| Formula | Space group | Method | Remark | top zone-centre optical mode [cm-1] |
|---|---|---|---|---|
| Sb4Te3 | R-3m | r²SCAN+rVV10 | without LO-TO splitting | 178 |